* diamond cubic Si (space group Fd-3m), interstitial Nb, charge +1, spin 1, about C3v symmetry, nucleus: Si with 4 Si at 2.34 to 2.46 Å and 1 Nb at 2.81 Å, 2.81 Å from the atom with the most spin, mean of 3 alike: r²SCAN on HSE06 geometries (remark: sensitive to the k-mesh) spin-up minus spin-down electron count in the atom's Voronoi cell 0.055 electrons